1. MnPt2Zn8 in Immm, (001) surface, 10.5 Å film: HISS (remark: not the ground state; doubtful: it includes the strain energy of another functional's geometry) surface energy per unit area 1.55 J/m2
2. CdPb2SeTe2 in P3m1, (11-20) face, 4.4 Å thick film: WC (remark: doubtful: it includes the strain energy of another functional's geometry) surface energy per unit area 0.22 J/m2
3. CsMo2O8V in P-3m1, (10-10) face, 9.8 Å thick film: LDA (remark: doubtful: it includes the strain energy of another functional's geometry) surface energy per unit area 1.13 J/m2
4. Ag3Cu in P6_3/mmc, (0001) face, 9.1 Å thick film: PBEsol surface energy per unit area 1.05 J/m2
5. Al3Ge2Mg3Zn in P-62m, (10-10) face, 17.5 Å thick film: r2SCAN+rVV10 surface energy per unit area 0.93 J/m2
6. CdIn4SSb4 in R3m, (11-20) face, 4.5 Å thick film: r2SCAN surface energy per unit area 0.33 J/m2
7. Mo4Ta3 in I4/mmm, (101) face, 9.5 Å thick film: PET-MAD-S 1.6 (machine-learned potential) surface energy per unit area 3.36 J/m2
8. B8 AlP, (10-10) face, 15.5 Å thick film: r2SCAN+rVV10 (remark: doubtful: it includes the strain energy of another functional's geometry) surface energy per unit area 1.37 J/m2
9. Al2As4Ga3Sb in Cm, (010) face, 6.1 Å thick film: PET-OMAD-S (machine-learned potential) surface energy per unit area 0.67 J/m2
10. AlAu2Ti in Fm-3m, (110) face, 11.3 Å thick film: HSE06 (remark: doubtful: it includes the strain energy of another functional's geometry) surface energy per unit area 1.44 J/m2
11. MoPt2 in Immm, (110) surface, 6.8 Å film: EAM (force field) surface energy per unit area 2.05 J/m2
12. CHf2N4 in P-3m1, (10-11) face, 14.2 Å thick film: HISS+SOC (remark: doubtful: it includes the strain energy of another functional's geometry) surface energy per unit area 1.06 J/m2
13. Ag4Zn in C2/m, (001) face, 9.0 Å thick film: MACE-MPA-0 (machine-learned potential) surface energy per unit area 0.90 J/m2
14. YbHg in Pm-3m, (110) surface, 10.4 Å film: PBEsol surface energy per unit area 0.88 J/m2
15. B2CRh2Y in I4/mmm, (100) face, 5.6 Å thick film: HISS+SOC (remark: doubtful: it includes the strain energy of another functional's geometry) surface energy per unit area 2.15 J/m2
16. Sr3MgIn2 in P4/mmm, (110) surface, 11.5 Å film: vdW-DF-cx (remark: doubtful: it includes the strain energy of another functional's geometry) surface energy per unit area 0.75 J/m2